| Compound | Symmetry | Case | Method | Remark | Result |
|---|---|---|---|---|---|
| low-density non-crystalline InGaZnO4 (mass density 5.24 g/cm³) | - | O atom (bonded to 1 In, 1 Ga and 1 Zn; 2.74 Å from the defect) at interstitial H (charge +1; as a hydroxyl; nearest metals Zn at 2.4 Å, In at 2.5 Å, In at 2.7 Å, In at 2.7 Å and Zn at 3.6 Å) | r2SCAN | such values missed their lab check; a learned potential made the glass | ¹⁷O quadrupolar coupling constant C_Q 5.49 MHz; asymmetry parameter η of the electric field gradient tensor 0.20 |
| the gas-phase reaction [WOF4]2 → 2 WOF4 | - | - | ωB97M(2)//PBE0-D3(BJ) | not checked against measurements | dissociation enthalpy at 298 K 70.3 kJ mol⁻¹ |
| gaseous [(MgBr2)2]⁻ | - | doublet, rearranged, anion of: magnesium dibromide dimer | ωB97X-D3(BJ) | - | lowest Hirshfeld spin population among the bromine atoms 0.00; highest Hirshfeld-partitioned spin population at a single Br center 0.04 |
| B1 titanium carbide | - | Ge substituting for Ti | r2SCAN | not checked against measurements | defect relaxation volume 0.4 Å3; strain derivative of the formation energy under tensile biaxial strain in the (001) plane -11 meV/%; ∂E_form/∂ε for [100] uniaxial loading with free lateral relaxation, tensile strain positive -4 meV/% |
| diamond cubic Si | Fd-3m | C on Si's site next to a vacancy of Si, charge -1, spin 1/2, about Cs symmetry, nucleus: Si with 3 Si at 2.37 to 2.49 Å, 3.66 Å from the atom with the most spin, mean of 2 alike | r²SCAN on HSE06 geometries | - | Voronoi spin population of the atom 0.024 electrons |
| wurtzite Al0.75Sc0.25N(0001) capacitor with Hf(0001) electrodes under short-circuit boundary conditions | - | 8 cation planes thick, ordered alloy with zigzag chains of the rarer cation, hcp Hf strained to fit the film, single domain | r²SCAN+rVV10 | not checked against measurements | min. principal electrode strain for lattice matching to the film (tensile > 0) 0.8 %; highest eigenvalue of the in-plane strain tensor of the electrode matched to the film (tension positive) 1.4 % |
| paratellurite (tellurium dioxide) | - | S substituting for O | DD-RSH-CAM | the host's gap may be too wide | transition level ε(4+/0) measured from the VBM 1.71 eV; transition level ε(4+/0) measured down from the CBM 3.22 eV; transition level ε(0/2-) measured from the VBM 3.66 eV; transition level ε(0/2-) measured down from the CBM 1.27 eV |
| amorphous Ta2O5 with 4.7 OH per nm² | - | HfCl4 adsorbed on a full inhibitor layer of aniline (bound by aniline + OH* → C6H6N* + H2O; 3.9 per nm²), less one molecule per cell,, 1.27 nm² cell, gas at 10 Pa | transition-state theory on ωB97M-V//r²SCAN+rVV10 | not checked against measurements; one patch of a glass that a learned potential made; the slab has a lower form; with estimated vibrations | log10 of the fractional coverage of physisorbed or chemisorbed intact molecules in equilibrium with the gas at 250 °C, not counting reactions -1.1 |
| isolated slab with 6 metal-atom layers built from bulk P42/nmc ZrO2 in the (001) orientation | - | indexed on a 3.6 × 3.6 × 5.2 Å cell, at +3% biaxial strain, bare, held to its symmetry | r²SCAN+rVV10 | not checked against measurements; keeps its phase only while its symmetry is held; the k-mesh can miss a band edge | electron affinity from the bulk CBM, averaged over both surfaces 3.72 eV |
| CoSi2(111) (bare, Si-Co-Si termination) | - | surface Si atom (bonded to 3 Co, and to S of the adsorbate; 0.2 Å above the adsorbate-free surface's top heavy atom) beside adsorbed atomic S, coverage 0.91 per nm² | RPBE ΔSCF on r²SCAN+rVV10 geometries | its lab check passed, but had no case like this; a bond of the surface opens | Fermi-referenced Si 2p3/2 XPS binding energy calibrated to a single measured peak 99.34 eV; Si 2p3/2 BE shift from the substrate signal -0.15 eV |
| CH3C(CH2)CH3 on the N/Ti-terminated (100) surface of TiN | - | - | detailed balance with unit sticking on rev-vdW-DF2 | this method missed its lab check on binding energies | common logarithm of the desorption rate coefficient k_des in s⁻¹ at 200 °C 10.1; common logarithm of the desorption rate coefficient k_des in s⁻¹ at 300 °C 11.1; common logarithm of the desorption rate coefficient k_des in s⁻¹ at 400 °C 11.8 |
| lone Au ad-atom on Cu(100) | - | - | PBEsol | the same calculation in r2SCAN+rVV10 missed its lab check on metal adatoms | adsorption energy relative to the free atom (negative = bound) -3.650 eV |
| bulk solid HfF4 | C2/c | etch reaction HfF4(s) + 4 HBr(g) → HfBr4(g) + 4 HF(g) | RPBE//r²SCAN+rVV10 | only r2SCAN+rVV10 has a lab check's verdict | overall reaction energy, normalized per atom removed 1.42 eV |
| dissociative electron attachment to gas-phase HfF yielding F⁻ and Hf | - | - | B2GP-PLYP-D3(BJ)//ωB97X-D3(BJ) | not checked against measurements; an atom's spin-orbit lowering may be too small | Eth (thermochemical, 0 K) 3.52 eV |
| amorphous In-Ga-Zn-O (In:Ga:Zn = 1:4:1) | - | O vacancy (charge +1; the missing O was bonded to 1 In and 2 Ga; nearest metals Ga at 1.5 Å, Ga at 1.8 Å, In at 2.2 Å, Ga at 3.4 Å and In at 3.4 Å) | r2SCAN | not checked against measurements; a learned potential made the glass; this form is never the stable one in HSE06 | standard deviation σ of the entire In, Ga and H hyperfine pattern in ESR 49.5 mT; root-mean-square width of the entire electron spin resonance spectrum arising from indium, gallium and hydrogen hyperfine interactions (neglecting the nucleus that broadens it most) 32.6 mT; spin participation ratio (as a fraction of a cell of about 170 atoms) 0.047 |
| monoclinic β-Ga2O3 (C2/m) with 1.67% of the O atoms replaced by F (9.5×10²⁰ cm⁻³) | - | periodic array of neutral dopants, site beside 3 Ga (1 of them tetrahedral), at the undoped r2SCAN lattice, site symmetry m, no spin-orbit coupling | LAK on r²SCAN geometries | not checked against measurements; another form is close in energy, and other methods may prefer it | Fermi energy above the conduction band edge for jellium doping of the pure host to the same electron density 1.026 eV |
| amorphous In-Ga-Zn oxide (In:Ga:Zn = 3:2:1) | - | O atom (bonded to 4 In; 3.59 Å from the defect) at interstitial H (charge -1; as a hydroxyl; nearest metals Ga at 2.4 Å, In at 2.8 Å, In at 2.9 Å, In at 3.1 Å and Ga at 3.1 Å) | r2SCAN | such values missed their lab check; a learned potential made the glass; metals trap two of the electrons, and in HSE06 such forms are almost never as stable as charge +1; includes a lasting rearrangement of the glass | ¹⁷O quadrupolar coupling constant C_Q 4.54 MHz; asymmetry parameter η of the electric field gradient tensor 0.32 |
| the gas-phase reaction MoO2Cl2 → MoO2Cl + Cl | - | - | optB88-vdW//PBE0-D3(BJ) | - | ΔH_rxn at 298 K 426.1 kJ mol⁻¹ |
| dissociative ionization of gaseous TiCl4(OH2) to TiCl4⁺ + H2O + 2e⁻ by electron impact | - | - | PBE0-D3(BJ)//ωB97X-D3(BJ) | not checked against measurements | Eth (thermochemical, 0 K) 11.44 eV |
| Al(CH3)_ads on rhodium (111) | - | - | RPBE//rev-vdW-DF2 | the same calculation in rev-vdW-DF2 missed its lab check | energy of formation from Al(s), CH4(g) and H2(g) -0.91 eV |
| aqueous conversion of [Fe(C2H3O2)2(H2O)4]⁺ (octahedral, sextet, ligand bound by 2 carboxyl O) to [Fe(C2H3O2)2(H2O)3]⁺ (octahedral, sextet, ligand bound by 3 carboxyl O) | - | balanced by liquid water; ligand, in any protonation state: acetate | LC-ωPBE-D3(BJ)/SMD//B3LYP-D4 with no outer waters | not checked against measurements | Gibbs energy change under standard-state conditions at 25 °C -0.7 kJ mol⁻¹ |
| O in place of one Ru atom 4.2 Å below the Al/Ru-terminated RuAl(110) surface | - | O relaxes off the site | BEEF-vdW on rescaled rev-vdW-DF2 geometries | the same calculation in rev-vdW-DF2 missed its lab check on pure metals | substitutional formation energy E_f (μ_O from gaseous H2O minus H2, μ_Ru from bulk solid Ru) 2.66 eV |
| CH2CHCH2 overlayer on Mo(111) | - | 1.2 nm² cell | rev-vdW-DF2 | - | WF at 5.8 per nm² 3.69 eV; average net Bader charge on each adsorbate at 5.8 nm^-2 -0.70 e |
| bixbyite indium oxide | #206 | Pt at an interstitial site | DD-RSH-CAM | - | nearest-neighbour Pt–O distance, charge state +4 2.02 Å; nearest-neighbour Pt–O distance, charge state +2 1.95 Å |
| gas-phase reaction SiMe3(OMe) + H2O → SiMe3(OH) + MeOH | - | - | CCSD(T)//PBE0-D3(BJ) | not checked against measurements; the barrier from the reactants' complex may be much higher | ΔH^‡ at 298 K for one step, referenced to isolated reactants 125.6 kJ mol⁻¹ |
| amorphous MoO3 with 4.1 OH per nm² (a model of molybdenum's native oxide) | - | trimethoxy(propyl)silane adsorbed, 1.46 nm² cell | optB88-vdW//r²SCAN+rVV10 | not checked against measurements; one patch of a glass that a learned potential made | ΔE_ads for the molecularly adsorbed state (negative = stable) -1.21 eV |
| the second transition state in the aqueous cleavage of the Si-Si bond of SiH2(SiH3)-SiH3 (a cluster model of silicon) by H2F3⁻ | - | 3 further explicit waters, etchant at 1 mol/L, associative path; at this point: Si-Si breaks and 2 H transfers | B3LYP-D4/C-PCM | - | length of the Si–Si bond to the leaving group 3.321 Å; unsigned wavenumber of the imaginary mode 508 cm^-1 |
| antipolar orthorhombic (Pbca) ZrO2 with Sm on 12.5% of the cation sites and compensating vacancies on 3.12% of the O sites | - | stress-free, one quasi-random Zr28Sm4O62 cell | r²SCAN+rVV10 | not checked against measurements | smallest of the three pseudocubic lattice parameters 5.113 Å; intermediate pseudocubic lattice parameter 5.162 Å; longest pseudocubic lattice parameter 5.252 Å |
| coincidence interface of Cu(111) with Mo(110) | - | matched at 10:8 surface cells, rotated by 5.3°, Mo strained by 0.3% and -1.7% | r2SCAN | this method missed its lab check; an idealized interface | work of adhesion per unit area 3.59 J/m^2 |
| formation of the PH3⁺ fragment ion via e⁻ + Ni(PH3) → Ni + PH3⁺ + 2e⁻ in the gas phase | - | - | ωB97M-V//ωB97X-D3(BJ) | not checked against measurements; unsure, as CCSD(T) disagrees; the double hybrid and the other functionals disagree | Eth (thermochemical, 0 K) 10.60 eV |
| an O vacancy near the interface of Al2O3 on cation-terminated In0.5Ga0.5As(001) | - | 2.0 Å into the amorphous Al2O3 from interface 1, the upper cation-terminated (001) face of In0.5Ga0.5As against Al2O3, total charge +1, reaction: H in the O vacancy → the vacancy + H on a nearby anion | HISS + transition-state theory with a kT/h prefactor | one path at one site in one model; the products have a lower arrangement; not checked against measurements | base-10 logarithm of the reverse rate constant (s⁻¹) including zero-point energy at 125 °C 10.8; base-10 logarithm of the reverse rate constant (s⁻¹) including zero-point energy at 400 °C 11.9 |
| CHCHCCHCH on the Si-terminated C49-TiSi2(021) surface (a < c < b) | - | - | rev-vdW-DF2 | - | nearest-neighbour C_ads–Si_surf distance 1.86 Å; nearest-neighbour C_ads–Ti_surf distance 2.33 Å; C–H bond length in the adsorbate 1.10 Å; largest C-C bond length inside the adsorbate 1.49 Å |